Within PBEsol, an individual Au adatom on Ti(0001) at +3% (tensile) in-plane biaxial strain is found to have a closest Ti separation at the diffusion saddle point (lowest-barrier hop) of 2.59 Å, a height above the topmost atom of the clean surface at the saddle point of the lowest-barrier hop of 1.90 Å and a magnitude of the adatom's Hirshfeld magnetic moment (spin only) at the easiest hop's transition state of 0.02 μB.